* CaWO4 in I41/a: DFT-HSE06 theoretical Eg^dir 5.830 eV
* Pb4 S1 Se2 Te1 in P4mm: M11 theoretical Eg^dir 4.713 eV
* C2 Ge3 Si3 in Pmm2: DFT-HSE06 theoretical Eg^dir 0.421 eV
* Al1 In1 N4 Sc2 in R-3m, (0001) biaxial strain, ε∥ = +1.5%, ε⊥ = 0: DFT-HSE06 theoretical Eg^dir 3.432 eV
* Cu2 S1 Te2 Ti1 in C2/m: DFT-r2SCAN theoretical Eg^dir 0.255 eV
* Sc2AlN3 in I4/mmm: PBE0-1/3 theoretical Eg^dir 2.836 eV
* B3 Ga1 N3 P1 in R3m: GFN1-xTB (tight binding) theoretical Eg^dir 0.833 eV
* K1 Rh1 Te2 in P-3m1: DFT-HSE06 theoretical Eg^dir 1.516 eV
* Hf3 O8 Zr1 in C2/m: GAM theoretical Eg^dir 3.661 eV
* methane in I-43m: HSE06+D3 (remark: doubtful: two programs disagree under rev-vdW-DF2) theoretical Eg^dir 9.452 eV
* phosphonium bromide in P4/nmm, +3% [100]/[001] shear strain: HSE06+D3 theoretical Eg^dir 5.455 eV, total energy per atom referenced to zero strain 0.409 meV/atom, shear stress σs 0.327 GPa
* Ba2 Ca1 O3 in Immm, using the Ba2SrO3 cell parameters: DFT-HSE06 theoretical Eg^dir 3.609 eV
* O3 Sn1 Ti1 in P21/m, using the PbTiO3 cell parameters: DFT-PBEsol theoretical Eg^dir 2.035 eV
* Al2 B1 N2 P1 in Imm2, using the Ga2BN2P cell parameters: PBEsol0 theoretical Eg^dir 3.032 eV
* Hf1 Se6 Sn1 Zr1 in P312: HSE06+D3(BJ) theoretical Eg^dir 0.651 eV, harmonic average of the effective mass of holes over crystal directions 0.393 m0
* Fe2 S4 Sr1 in I4/m, using the BaFe2S4 cell parameters: DFT-HSE06 theoretical Eg^dir 2.827 eV, maximum site-projected spin moment 3.692 Bohr magnetons
* Mg1 S2 Zn1 in P3m1, uniaxial [1-100] strain of +1%: RS-DDH theoretical Eg^dir 4.093 eV
* Ag1 Cd1 Na1 S4 Sn1 in I-4, using the NaAgZnSnS4 cell parameters: DFT-HSE06 theoretical Eg^dir 2.158 eV
* S1 Se3 Zn4 in P3m1, -1.5% (0001) biaxial strain: evGW@r2SCAN theoretical Eg^dir 3.086 eV
* Al3 As8 In5 in Cm: DFT-PBEsol theoretical Eg^dir 0.319 eV
* Cd3 S1 Te4 Zn2 in Cm: evGW0@r2SCAN theoretical Eg^dir 1.861 eV
* Cs2 S3 Te1 Y2 in P3m1, -3% (0001) biaxial strain: DFT-HSE06 theoretical Eg^dir 2.009 eV
* C2F6S in P21/m, at 1 GPa: DD-r2SCANH theoretical Eg^dir 9.744 eV
* K1 Mg1 Sb1 in P4/nmm: DFT-HSE06 theoretical Eg^dir 1.863 eV